Computed values

* Sn2PtSe2S4 in Cm: rev-vdW-DF2 formation enthalpy -0.5 eV atom⁻¹
* Ga$_7$Te$_{10}$ in #155, neutral missing Te atom ($\mathrm{V_{Te}}$) (site 1 of 5), 34-atom simulation cell, Ga-rich chemical potentials: AM05 (remark: doubtful: it includes the strain energy of another functional's geometry) formation energy 2.1 eV
* Rh2O3(II)-type Fe$_2$O$_3$ in #60, Si at the O position ($\mathrm{Si_{O}}$) (site 1 of 2), 1/24 substitution: PBEsol (remark: doubtful) energy of substitution 2.9 eV
* MgCdSSe in P4/mmm: PET-OMAD-S (machine-learned potential) elastic stiffness coefficient c$_{44}$ 33.45 GPa, ν$_{VRH}$ 0.277, polycrystalline P-wave velocity 4.911 km s⁻¹, transverse acoustic velocity v$_T$ in polycrystalline form 2.728 km s⁻¹, Debye temperature derived from elastic moduli 332.3 K